First-principles data

Formula, Space group, System, Method, Density of states at the Fermi level [states/(eV atom)]
TiSi, Pnma, "randomly placed Ti vacancies, 12.0 per 100 lattice sites, or 24% of the Ti sites", DFT-PBEsol, 0.58
WSi2, I4/mmm, "free-standing 1.14 nm thick (110) film, 5 atomic layers", PBEsol + non-self-consistent spin-orbit coupling on rescaled r²SCAN geometries, 0.455